Compound; Symmetry; System; Functional; Remark; Result
CrB-type scandium monosilicide; -; ε = -3% along [010], all other strain components zero; HISS; -; "mean density of states in a window of roughly ±0.2 eV centred on EF 0.382 states/eV per atom; avg. Fermi velocity vF 5.936 10⁵ m/s; strain energy per atom 14.61 meV per atom; uniaxial normal stress (compression negative) -9.106 GPa"
CrRu₂Zn; #225; at a pressure of 10 GPa; HISS; -; "mean density of states in a window of roughly ±0.2 eV centred on EF 0.229 states/eV per atom; avg. Fermi velocity vF 3.209 10⁵ m/s"
CGeW₂; #160; -; MS-B86bl; -; "mean density of states in a window of roughly ±0.2 eV centred on EF 0.516 states/eV per atom; avg. Fermi velocity vF 5.279 10⁵ m/s"
MgZn₂Zr; #225; -; revTPSS; -; "mean density of states in a window of roughly ±0.2 eV centred on EF 0.309 states/eV per atom; avg. Fermi velocity vF 5.557 10⁵ m/s"
SeTa₂; #129; +0.8% uniaxial deformation along [100]; HSE06+D3(BJ); -; "mean density of states in a window of roughly ±0.2 eV centred on EF 0.398 states/eV per atom; strain energy per atom 0.734 meV per atom; uniaxial normal stress (compression negative) 1.677 GPa"
Au₃Ni; #123; (001) biaxial strain, ε = -1.5%; mBEEF; -; "mean density of states in a window of roughly ±0.2 eV centred on EF 0.624 states/eV per atom; avg. Fermi velocity vF 4.866 10⁵ m/s"
A15 Nb3Ge; Pm-3n; -1.5% uniaxial strain along [110]; DFT-PBEsol; -; "mean density of states in a window of roughly ±0.2 eV centred on EF 1.281 states/eV per atom; uniaxial normal stress (compression negative) -1.711 GPa"
GaGe₂Sb; #122; at a pressure of 1.5 GPa; DFT-PBEsol; -; mean density of states in a window of roughly ±0.2 eV centred on EF 0.032 states/eV per atom
Al₂Pt₃Sc; #123; -; vdW-DF-C09; -; mean density of states in a window of roughly ±0.2 eV centred on EF 0.417 states/eV per atom
N₃Ta₂W; #8; -; DFT-PBEsol; -; "mean density of states in a window of roughly ±0.2 eV centred on EF 0.331 states/eV per atom; arithmetic mean of the Voigt and Reuss shear moduli 227.9 GPa; E_VRH 568.9 GPa; directionally averaged bare plasma frequency 4.414 eV; ρ × λ (directional average) 12.70 10⁻¹⁶ Ω m²; Poisson's ratio νH in the Hill approximation 0.248"
C₂Nb₃; #127; lattice parameters set to Nb₃B₂ values; optB88-vdW; -; mean density of states in a window of roughly ±0.2 eV centred on EF 0.490 states/eV per atom
HfTaF6; Fm-3m; -; SCAN+rVV10; doubtful: a missing or small moment may come from starting with too little spin, or none; mean density of states in a window of roughly ±0.2 eV centred on EF 1.052 states/eV per atom